{"formula": "wurtzite AlN", "case": "O substituting for N, 25% O-doped", "xc": "AM05", "remark": "doubtful: the moment doesn't fit the electron count, so bands are partly filled on this k-mesh", "total spin magnetic moment of the cell [Bohr magnetons]": 0.506, "maximum site-projected spin moment [Bohr magnetons]": 0.067}
{"formula": "monoclinic ordered Ge1.5Si1.5N4", "sg": "C2, monoclinic", "case": "neutral Si vacancy defect (site 1 of 2), supercell size: 28 atoms", "xc": "DFT-PBEsol", "total spin magnetic moment of the cell [Bohr magnetons]": 4.001, "maximum site-projected spin moment [Bohr magnetons]": 0.489}
{"formula": "trigonal InGa2As3", "sg": "P3m1, trigonal", "case": "neutral Ga on the As site (site 3 of 6), supercell size: 36 atoms", "xc": "DFT-PBE", "remark": "doubtful: the moment doesn't fit the electron count, so bands are partly filled on this k-mesh", "total spin magnetic moment of the cell [Bohr magnetons]": 1.656, "maximum site-projected spin moment [Bohr magnetons]": 0.138}
{"formula": "zincblende AlAs", "sg": "F-43m, cubic", "case": "S substituting for As, substitution level 1/16", "xc": "r²SCAN+D3(BJ)", "remark": "doubtful", "total spin magnetic moment of the cell [Bohr magnetons]": 0.001, "maximum site-projected spin moment [Bohr magnetons]": 0.000}
{"formula": "TiSnS2Se2", "sg": "P3m1", "case": "As substituting for S (next to 3 Sn), 1 in 8", "xc": "rev-vdW-DF2", "remark": "doubtful: the moment doesn't fit the electron count, so bands are partly filled on this k-mesh", "total spin magnetic moment of the cell [Bohr magnetons]": 0.637, "maximum site-projected spin moment [Bohr magnetons]": 0.101}
{"formula": "RbKTiCl6", "sg": "F-43m", "case": "Sb substituting for Ti, 1 in 4", "xc": "DFT-PBE", "total spin magnetic moment of the cell [Bohr magnetons]": 0.992, "maximum site-projected spin moment [Bohr magnetons]": 0.211}
{"formula": "double perovskite Ba2ScNbO6", "sg": "Fm-3m, cubic", "case": "Ti substituting for Nb, substitution level 1/4", "xc": "TPSS", "remark": "doubtful", "total spin magnetic moment of the cell [Bohr magnetons]": 0.333, "maximum site-projected spin moment [Bohr magnetons]": 0.026}
{"formula": "SrSnO3", "sg": "R-3", "case": "Al substituting for Sn, 1 in 6", "xc": "DFT (r2SCAN)", "total spin magnetic moment of the cell [Bohr magnetons]": 1, "maximum site-projected spin moment [Bohr magnetons]": 0.156}